Simulation summary

1. O-precovered Ru(0001) (0.25 ML, hcp sites, 2×2), C atom (bonded to 3 H and N; one of 6 alike) of intact adsorbed SiH(NMe2)3, surface coverage 0.99 nm⁻²: r²SCAN on r²SCAN+rVV10 geometries (remark: at best metastable, as a reacted form is lower; the hole is probably overscreened in this small cell) QTAIM charge of C in the presence of the core hole, including the hole's charge -0.73 e, extra electrons in the adsorbate's Bader volumes with the core hole relative to the ground state (overestimate of charge transfer) 0.45
2. (101) surface of α-cristobalite SiO2 with a single-silanol density of 4.9 nm⁻², C atom (in C8H21HfO4; bonded to 3 H and C; C-C 1.51 Å; one of 2 alike) of reacted Hf(OEt)4 (turned into C8H21HfO4 (with H from the slab, on O)), surface coverage 0.61 nm⁻²: r²SCAN on r²SCAN+rVV10 geometries (remark: other products may be lower) Q_Bader of C (ground state) 0.04 e, QTAIM charge of C in the presence of the core hole, including the hole's charge -1.12 e, extra electrons in the adsorbate's Bader volumes with the core hole relative to the ground state (overestimate of charge transfer) 0.06, spread of the C 1s initial-state shifts across like atoms (highest minus lowest) 0.08 eV
3. bare NiSi(010), in the setting Pnma, whose b is the shortest axis, C atom (bonded to 3 H and Si; one of 3 alike) of intact adsorbed SiMe3Cl, coverage 0.89 per nm²: r²SCAN on r²SCAN+rVV10 geometries (remark: the thin slab distorts; the surface is metastable, as it has a lower form; at best metastable, as a reacted form is lower; the hole is probably overscreened in this small cell) QTAIM charge of C in the presence of the core hole, including the hole's charge -1.44 e, extra electrons in the adsorbate's Bader volumes with the core hole relative to the ground state (overestimate of charge transfer) 0.28
4. bare m-ZrO2(-111) surface, C atom (bonded to 3 H and C; one of 2 alike) of intact adsorbed iPrOH, surface coverage 0.75 nm⁻²: r²SCAN on r²SCAN+rVV10 geometries Q_Bader of C (ground state) 0.01 e, QTAIM charge of C in the presence of the core hole, including the hole's charge -1.10 e, extra electrons in the adsorbate's Bader volumes with the core hole relative to the ground state (overestimate of charge transfer) 0.10, spread of the C 1s initial-state shifts across like atoms (highest minus lowest) 0.12 eV